First-principles data

HSE06 run on Ti3STe5 (P3m1, #156), with the lattice vectors of Zr3STe5 finished: calculated band-gap energy = 0.00 eV
HSE06 run on Sc2In2S (R-3m), -1% uniaxial strain along [11-20] finished: calculated band-gap energy = 0.00 eV
MN12-SX run on In3AlP2As2 (R3m) finished: calculated band-gap energy = 0.83 eV
HSE06 run on tin germanide SnGe2 (P-3m1, #164), +1% isotropic strain within the (0001) plane finished: calculated band-gap energy = 0.00 eV
r²SCAN0 run on beryllium magnesium zinc telluride BeMgZn2Te4 (P-42m, #111) finished: calculated band-gap energy = 3.55 eV
PBEsol+DMFT run on MnHgCdMgO4 (Cm, #8) (remark: not the ground state) finished: calculated band-gap energy = 0.64 eV
HSE06 run on Rb2Ga2SiGe (P-6m2), +2% biaxial strain in the (0001) plane finished: calculated band-gap energy = 0.61 eV
EV93 run on NaLiCo2O4 (R-3m), 1 + 1 superlattice finished: calculated band-gap energy = 1.26 eV
DD-RSH-CAM run on RbY2InS4 (P-6m2), +2% biaxial strain in the (11-20) plane, other dimensions held finished: calculated band-gap energy = 2.78 eV
HSE06 run on InGa2P3 (Pmm2), on the lattice of InGa2As3 finished: calculated band-gap energy = 1.24 eV
HSE12 run on intermetallic La3FeRu2Co6 (C2/m, #12) finished: calculated band-gap energy = 0.00 eV
HSE06 run on intermetallic Hf2PtAl3 (Cmmm, #65), with the lattice vectors of Ti2PtAl3 finished: calculated band-gap energy = 0.00 eV